Simulation summary

## α-cristobalite SiO2(101) with 4.9 single silanols per nm², etch step (*O)2SiF2 + NH3(g) → (*O)SiF2(NH2) + *OH (NH3 breaking the Si-O back bond; once the site has reacted with 1 HF), 1.63 nm² cell
r2SCAN+rVV10 results
calculated electronic gap of the starting thin slab model, counting surface states: 6.62 eV
calculated electronic band gap of the thin slab in the transition structure, with surface states included: 6.61 eV
calculated energy gap Eg of the thin slab with its surface states after reaction, before product desorption: 6.19 eV

## β-Si3N4(0001) with NH2 and NH coverages of 6.0 and 6.0 nm⁻², etch step (*N)2(*NH)SiF + HCl(g) + NH3(g) → (*N)2SiClF···*NH2 + NH3(g) (HCl adding across the Si-N back bond (to *NH), with NH3 as the proton's relay), 1.50 nm² surface cell
HSE06-D3(BJ)//r2SCAN+rVV10 results
calculated electronic gap of the starting thin slab model, counting surface states: 4.30 eV
E_HOMO (slab, before reaction, vs. vacuum): -5.05 eV
vacuum-aligned LUMO level of the starting slab: -0.74 eV
calculated thin-slab E_gap incl. surface states after reaction and desorption of any volatile product: 4.43 eV
vacuum-aligned highest occupied level of the product slab, free of gaseous products: -5.24 eV
lowest unoccupied eigenvalue of the reacted slab, referenced to the vacuum level, with no gas-phase products present: -0.80 eV

## hydrogen-terminated silicon (110) with one Si-H bond per top-layer atom, etch step (*Si)SiCl3 → *SiCl + SiCl2(g) (SiCl2 leaving; once the site has reacted with 2 HCl), 1.25 nm² surface cell
r2SCAN+rVV10 results
remark: its k-points omit Γ, so the gap may be too wide
calculated electronic gap of the starting thin slab model, counting surface states: 1.67 eV